{"formula": "La2MgRh3Sb4", "sg": "P-4m2", "xc": "r2SCAN", "theoretical band gap with SOC [eV]": 0.00}
{"formula": "Cu2Ca4SrN4", "sg": "P4/ncc, tetragonal", "xc": "r2SCAN", "E_form [eV atom⁻¹]": -0.79}
{"formula": "AlPt2Ti2Sb", "sg": "I-42d, tetragonal", "xc": "r2SCAN", "electron occupation of the 5s subshell per antimony atom": 1.6, "centre of gravity of the occupied Sb 5s states with respect to the top of the valence band [eV]": -10.01, "electron occupation of the 5p subshell per antimony atom": 3.7, "centre of gravity of the occupied Sb 5p states with respect to the top of the valence band [eV]": -3.58}
{"formula": "Na6CrCl8", "sg": "I4/mmm", "xc": "r2SCAN+U", "effective valence band density of states (300 K) [cm⁻³]": 2.4e+20, "VB1–VB2 splitting in the spin channel of the VBM [eV]": 1.11, "splitting between the highest spin-up and highest spin-down valence states [eV]": 2.56}